DFT results

1. Fe$_3$Pt$_2$Ni$_7$ (Pmmm, #47): DFT-PBE density of states within about 0.4 eV of the Fermi energy 0.924 states/eV per atom, spin polarisation in the vicinity of the Fermi level -55.97 %, largest single-site spin moment (m$_{max}$) 3.024 μ_B
2. CuIn (R-3m, #166): DFT (LDA) (remark: doubtful) average v$_F$ 11.21 10⁵ m/s
3. SiBr4 (P21/c), -1.5% uniaxial strain along [001]: rev-vdW-DF2 CBM effective mass 0.61 m₀
4. Fe$_2$PtPdNi$_4$ (Pmmm, #47), (001) biaxial strain, ε = -1%: PET-OMat-S (machine-learned potential) energy difference ΔE with respect to the unstrained lattice 1.850 meV atom⁻¹, average of the two in-plane principal stresses (tension taken as positive) -2.420 GPa
5. Mo$_2$S$_3$Se (P3m1, #156), uniaxially strained by +2.4% along [11-20]: PBE+D3(BJ) V/N 18.1 Å3/atom
6. AlBAs2, sheet: PET-OMat-S (machine-learned potential) average in-plane Young's modulus of the sheet 66.03 N/m
7. Pt$_2$CoNiSi$_8$ (R3m, #160): SevenNet-l3i5 (machine-learned potential) enthalpy of formation -0.45 eV atom⁻¹
8. ScPb$_2$NbO$_6$ (Amm2, #38), (001) biaxial strain, ε = -1.5%: PET-OMAD-S (machine-learned potential) V/N 13.5 Å3/atom
9. LaBi2FeO6 (R3), at 20 GPa: BLYP largest single-site spin moment (m$_{max}$) 3.916 μ_B
10. LiCrAsI (P3m1, #156): TPSS largest single-site spin moment (m$_{max}$) 3.081 μ_B
11. TaNb$_6$C$_7$ (R-3m, #166), uniaxially strained by +1% along [11-20]: PET-MAD-S 1.6 (machine-learned potential) energy difference ΔE with respect to the unstrained lattice 0.725 meV atom⁻¹, uniaxial stress (+ tensile, − compressive) 2.187 GPa
12. Mn$_6$SnGeC$_2$ (P4/mmm, #123), uniaxially strained by +2% along [001]: SevenNet-0 (machine-learned potential) V/N 11.5 Å3/atom
13. Al$_5$InSb$_6$ (P31m, #157), (0001) biaxial strain, ε = +1%: DFT (LDA) energy difference ΔE with respect to the unstrained lattice 2.138 meV atom⁻¹, average of the two in-plane principal stresses (tension taken as positive) 1.158 GPa
14. Ti$_4$Ru$_5$Ni (P4/mmm, #123): DFT-PBE density of states within about 0.2 eV of the Fermi energy 0.745 states/eV per atom, spin polarisation in the vicinity of the Fermi level -12.97 %
15. B$_5$N$_2$Sb$_2$As (C2, #5): DFT-PBEsol D$_{calc}$ 5.798 g/cc, average distance from each atom to its closest neighbor 1.785 Å, unit-cell edge length a 9.998 Å, cell length b 4.481 Å, cell parameter along the c axis 7.091 Å, β angle of the conventional unit cell 133.8 degrees
16. ZrBr$_2$, freestanding sheet: WC (remark: doubtful) CBM effective mass 0.65 m₀